1. LiNbO3-type LiTaO₃, Cl substitutional on O (ClO): HSE06 hybrid DFT (remark: the host's gap is unsure; this method missed its lab check) donor ionization energy (+1/0) 0.28 eV
2. interstitial H in amorphous In-Si-Zn oxide (In:Si:Zn = 3:1:2), 145-atom sample no. 1: HSE06 (relaxed in HSE06) (remark: a learned potential made the glass; not checked against measurements; the RPA puts such levels lower in energy) (+1/-1) transition level below the conduction band minimum (most stable site for each charge state, hydride only for charge -1) -0.96 eV, E_CBM − ε(+1/-1), each charge state in its own ground-state site -0.71 eV
3. amorphous Ga-Zn-O (Ga:Zn = 5:1) containing one interstitial O₂ molecule, at a site beside a void where it rests at charge 0 as a triplet O2 molecule, with O bonded to no metal, and O bonded to no metal: DD-PBE0 (remark: a learned potential made the glass; not checked against measurements, and a related check on crystals missed; one site in one model) (0/-2) thermodynamic transition level below the conduction band edge 1.73 eV, (0/-1) thermodynamic transition level below the conduction band edge 2.06 eV, (-1/-2) thermodynamic transition level below the conduction band edge 1.40 eV
4. O at an interstitial site in amorphous Ga-Zn oxide (Ga:Zn = 2:1 at. ratio), at a site where it rests at charge 0 as a peroxide ion, with O bonded to Ga at 1.95 Å, Zn at 2.03 Å, Ga at 2.03 Å, and O bonded to Ga at 1.99 Å, Zn at 2.22 Å: HISS (remark: a learned potential made the glass; not checked against measurements, and a related check on crystals missed; a single hole may be bound too weakly; one site in one model; includes a lasting rearrangement of the glass; a lower form of another sort isn't counted) (-1/-2) thermodynamic transition level below the conduction band edge 3.02 eV, (-1/-2) thermodynamic transition level above the valence band edge 1.10 eV
5. H at an interstitial site in amorphous In-Ga-Sn oxide (In:Ga:Sn = 1:1:1 at. ratio), mean over sites: r2SCAN meta-GGA (remark: a learned potential made the glass; not checked against measurements; the RPA puts such levels lower in energy) (+1/-1) transition level below the conduction band minimum (only hydride configurations counted for charge -1) -1.37 eV
6. Ga_B next to an adsorbed H atom in freestanding single-layer h-BN: dielectric-dependent range-separated hybrid r²SCAN (remark: the conduction band edge is a weakly bound state; such values missed their lab check) donor ionization energy (+1/0) 5.52 eV, (0/-1) thermodynamic transition level below the conduction band edge 3.86 eV
7. H at an interstitial site in amorphous In-Al-Zn oxide (In:Al:Zn = 3:1:2 at. ratio), 154-atom sample no. 2: HISS (remark: a learned potential made the glass; not checked against measurements) (+1/-1) transition level below the conduction band minimum (most stable site for each charge state, hydride only for charge -1) -0.58 eV, E_CBM − ε(+1/-1), each charge state in its own ground-state site -0.29 eV
8. one N atom replacing one O atom in amorphous In-Ga-Zn oxide (In:Ga:Zn atomic ratio 3:1:1), at an O site originally bonded to Zn at 1.92 Å, In at 2.06 Å, In at 2.08 Å: HSE06 hybrid DFT (remark: a learned potential made the glass; not checked against measurements, and a related check on crystals missed; a single hole may be bound too weakly; one site in one model; includes a lasting rearrangement of the glass) donor ionization energy (+1/0) 0.31 eV, (+1/0) thermodynamic transition level above the valence band edge 1.84 eV
9. 2H-MoS₂, Re substitutional on Mo (ReMo): HSE06 hybrid DFT (remark: spin-orbit coupling matters here, and is left out; less sure for a partly filled d or f shell) donor ionization energy (+1/0) 0.43 eV
10. O at an interstitial site in amorphous In-Ga-Zn oxide (In:Ga:Zn = 3:1:2 at. ratio), at a site where it rests at charge 0 as a peroxide ion, with O bonded to Zn at 1.93 Å, In at 2.44 Å, and O bonded to In at 2.27 Å, In at 2.31 Å, In at 2.32 Å: HSE06 hybrid DFT (remark: a learned potential made the glass; not checked against measurements, and a related check on crystals missed; a single hole may be bound too weakly; one site in one model; includes a lasting rearrangement of the glass; a lower form of another sort isn't counted) (0/-1) thermodynamic transition level below the conduction band edge 0.59 eV, (-1/-2) thermodynamic transition level below the conduction band edge 1.56 eV, acceptor ionization energy (0/-1) 1.70 eV, (-1/-2) thermodynamic transition level above the valence band edge 0.74 eV
11. self-trapped holes (a peroxide at charge +2) in amorphous InGaZnO4 of low density (5.53 g/cm³), on atoms within a few Å of an O site at the top of the valence band, originally bonded to Ga at 1.95 Å, Zn at 1.97 Å, Zn at 2.04 Å, Zn at 2.08 Å: r2SCAN meta-GGA (remark: a learned potential made the glass; not checked against measurements, and a related check on crystals missed; a single hole may be bound too weakly; one site in one model; includes a lasting rearrangement of the glass; a lower form of another sort isn't counted) (+2/+1) thermodynamic transition level below the conduction band edge 0.51 eV, (+2/+1) thermodynamic transition level above the valence band edge 0.76 eV
12. ordered Sc₀.₁₂₅Al₀.₈₇₅N [Cm, No. 8], W interstitial (Wᵢ), an ordered alloy: r²SCAN with HSE06 band edges (remark: a lower state may be missing; spin-orbit coupling matters here, and is left out; less sure for a partly filled d or f shell; the host's gap may be too narrow) donor ionization energy (+1/0) 1.30 eV